Calculated properties

When the (100) surface of FrNa2SbS4 (I-42m) (7.3 Å film) is calculated with DFT-r2SCAN, the γ_surf is 0.24 J m⁻².
We ran DFT-HSE06 on AuGaS2(010) (Cc, monoclinic) (film 8.4 angstroms in thickness) and found that its γ_surf is 0.27 J m⁻².